First-principles data

formula & space group & system & functional & remark & result \\
\hline
gas-phase dissociation ZrCp2Cl → ZrCp2 + Cl & - & - & B2GP-PLYP-D3(BJ)//ωB97X-D3(BJ) & not checked against measurements & bond dissociation energy at 0 K 5.33 eV \\
Si(111):H (1 H per top Si) & - & etch step H2O2(g) → H2O (near the surface, with no covalent bond to it) + O (on a further Si and a further H), with the surface's Si-H parted (the first reaction of H2O2 near the Si-Si back bond of (*Si)Si(OH)3; once the site has reacted with 2 H2O), 1.15 nm² surface cell & r²SCAN+rVV10 & not checked against measurements & initial-state adsorption energy E_ad (negative for binding) -0.63 eV; energy of the product state with respect to the non-interacting reactants -4.90 eV \\
M-phase (P21/c) HfO2 (110) film with 8 layers of metal ions and vacuum on both sides & - & surface excess of 3 O per 38 Å² on each side, as peroxo species & r²SCAN+rVV10 & not checked against measurements; the k-mesh can miss a band edge & IP (average of both sides) 7.05 eV; electron affinity averaged over both surfaces 3.41 eV; computed bandgap energy (counting any surface states) 3.65 eV \\
non-crystalline InGaZnO4 formed by cooling at 270 kelvin per picosecond & - & Ga atom (with a share of the trapped electrons; neighbours O at 1.91, 1.92 and 1.95 Å; nearest metal Ga at 2.54 Å; 4.11 Å from the defect) at an O vacancy holding one H (charge -1; as H on metal; the missing O was bonded to 1 In, 1 Ga and 2 Zn; nearest metals Ga at 1.9 Å, In at 2.2 Å, Zn at 2.2 Å, Zn at 2.7 Å and Zn at 3.6 Å) & r2SCAN meta-GGA & such values missed their lab check; a learned potential made the glass; it may ionize in a larger cell; metals trap two of the electrons, and in HSE06 such forms are almost never as stable as charge +1 & ⁷¹Ga quadrupolar coupling constant C_Q -23.0 MHz; electric field gradient asymmetry parameter 0.26 \\
transition state in the aqueous cleavage of the Al-O bond of [Al(OH)3-OSi(OH)3]⁻ (a cluster model of a silicate of Al) by OH⁻ & - & 3 further explicit waters, etchant at 1 mol/L, hydrolysis; at this point: Al-O breaks & ωB97M-V/SMD//B3LYP-D4 & continuum solvation is poor at so high a charge & Wiberg bond order (WBO) of the aluminum–oxygen bond to the leaving group 0.16; charge of the central Al in Knizia's intrinsic atomic orbital scheme 1.45 e; IAO charge on the leaving O -1.04 e \\
Heusler LiAg2In & - & - & r2SCAN meta-GGA & not checked against measurements & open-sheet share of the Fermi surface area 86 %; contribution of closed hole sheets to the total Fermi surface area 14 % \\
beta-Si3N4 & P63/m & N on Si's site, net spin 1 μB at charge +2 and 0 μB at charge +1 & HSE06 hybrid DFT & a lower electronic state was found; other motions may carry the capture; one vibration describes it poorly; from an extrapolated curve; such barriers missed their lab check, and real ones can be far lower & Marcus barrier for electron capture in charge state +2 1.84 eV \\
WSi2 thermal ALD (W((CH3)3CN)2(N(CH3)2)2/purge/SiH3Cl/purge) on tetragonal WSi2(112) with Si termination & - & doses: 10 Pa for 2 s then 100 Pa for 10 s, with 5 s purges & a mean-field microkinetic model on RPBE//rev-vdW-DF2 (worse than guessing on published processes) & this model missed its lab check; growth from the precursor alone may be false; the model has no sink for the precursor's carbon, so any that stays limits growth; saturation is unsure, as dense layers rebuild the surface; no growth of WSi2; that may be false, as this functional puts deposition too far uphill & net Si growth per cycle at 100 °C 0.00 atoms/nm²; net W growth per cycle at 100 °C 0.00 atoms/nm²; net Si growth per cycle at 200 °C 0.00 atoms/nm²; net W growth per cycle at 200 °C 0.00 atoms/nm²; net Si growth per cycle at 300 °C 0.00 atoms/nm²; net W growth per cycle at 300 °C 0.00 atoms/nm² \\
elementary step Al(CH3)2* + TiI4* → Al(CH3)2I* + TiI3* on Al-terminated Al3Ti(110) & - & - & rev-vdW-DF2 & this method puts whole depositions too far uphill; an adsorbate has partly split & reaction energy at infinite separation of the adsorbed species -0.03 eV \\
α-cristobalite SiO2(101) with 4.9 single silanols per nm² & - & O atom (in C4H12NOSi; bonded to H and Si; accepting an H bond from O, donating an H bond to O) of the adsorbed product of the step O-SiH2(NEt2)* + N2O → O-SiH(NEt2)(OH)* + N2 (earlier: SiH2(NEt2)2 binds at O-H and loses NEt2 as HNEt2), coverage 0.61 per nm² & r²SCAN+rVV10 & the product may have lower forms & length of the O–H bond 0.97 angstrom; length of the O–Si bond 1.64 angstrom; H···A hydrogen-bond length (accepted from O) 1.79 angstrom; H···O distance of the donated hydrogen bond 1.90 angstrom; height above the topmost non-hydrogen atom of the adsorbate-free surface 1.1 angstrom \\
cobalt disilicide (CoSi2) & Fm-3m & C at the Si position & RPBE & not checked against measurements; may not be converged with the cell's size & formation energy relative to the most stable C site in the extreme Co-rich limit, where a native defect has zero formation energy 0.32 eV; formation energy relative to the most stable C site in the extreme Si-rich limit, where a native defect has zero formation energy 1.68 eV; relative formation energy of C (most stable site = 0) at chemical potentials midway between the two limits 1.00 eV \\
dissociation of adsorbed SiH3I into adsorbed SiH2I and adsorbed H on the Si-terminated (021) surface of C49-TiSi2 (indexed with a < c < b) & - & - & harmonic transition-state theory on r²SCAN+rVV10//rev-vdW-DF2 & the same calculation in rev-vdW-DF2 missed its lab check on barriers; it probably has a faster way to split; further bonds break past the saddle & log₁₀ of the forward rate constant k_f (s⁻¹) at 200 °C 12.4; log₁₀ of the forward rate constant k_f (s⁻¹) at 300 °C 12.3; log₁₀ of the forward rate constant k_f (s⁻¹) at 400 °C 12.3; log10 k_b (s⁻¹ per site, unit coverages) at 300 °C 1.2; log10 γ at 300 °C, γ = reaction probability per gas-surface collision -1.1 \\
amorphous indium zinc oxide with an atomic In:Zn ratio of 5:1 & - & O atom (bonded to 2 In and 1 Zn at 1.91 to 2.10 Å), defect-free quenched configuration #1 & r2SCAN meta-GGA & such values missed their lab check; a learned potential made the glass & ¹⁷O QCC (C_Q) 4.05 MHz; electric field gradient asymmetry parameter 0.19 \\
ZnEt2 adsorbed on bare monoclinic ZrO2(-111) & - & coverage 0.75 per nm², intact & r²SCAN+rVV10 & - & adsorption-induced deformation energy of the surface 0.28 eV; adsorbate strain energy (distortion/interaction analysis) 0.50 eV; interaction energy (E_int) of the distorted fragments, adsorbate and surface -2.37 eV; nonlocal dispersion contribution to the adsorption energy -0.59 eV \\
p(2×1)-O/Mo(110) (0.5 ML, threefold hollow) & - & Br atom (bonded to 3 Mo of the surface) of reacted HBr (split into Br (on Mo) and H (on Mo)), adsorbed at a surface density of 0.89 × 10¹⁴ per cm² & RPBE ΔSCF on r²SCAN+rVV10 geometries & not checked against measurements; other products may be lower & chemical shift of the bromine 3d5/2 binding energy relative to bromine bonded to hydrogen in HBr vapour, corrected by adding the work function of the adsorbate-free surface -3.23 eV \\
gaseous IrHF2 & - & name: difluorohydridoiridium & PBE0-D3(BJ)//ωB97X-D3(BJ) & not checked against measurements & vertical ionization energy 10.37 eV; IP_ad 10.29 eV; electron affinity (vertical) 2.00 eV; adiabatic electron affinity E_ea 2.30 eV; vertical electron detachment energy of the anion 2.64 eV \\